Computed values

When HgCr2S4 (Fd-3m) is calculated with r²SCAN, the cohesive energy per atom is 3.60 eV/atom.
We ran r²SCAN on MnB4 (P21/c) and found that its cohesive energy per atom is 5.83 eV/atom.
We ran r²SCAN on TlBiS2 (R-3m) and found that its cohesive energy per atom is 3.06 eV/atom.
When RhPb (P6/mmm) is calculated with r²SCAN, the cohesive energy per atom is 4.28 eV/atom.
We ran r²SCAN on rock-salt HfC (Fm-3m) and found that its cohesive energy per atom is 8.07 eV/atom. As measured, it has a cohesive energy of 8.225 eV per atom (NaCl type).
We ran r²SCAN+rVV10 on LiSrAl3N4 (P-1) and found that its cohesive energy per atom is 5.19 eV/atom.
We ran r²SCAN on NaCl-type LaSe and found that its cohesive energy per atom is 5.49 eV/atom. In the lab, it shows a cohesive energy of 1062 kJ/mol (extrapolated to 0 K from high temperature, Knudsen effusion mass spectrometry).
We ran r²SCAN on CaTaO2N (Pmc21) and found that its cohesive energy per atom is 6.77 eV/atom.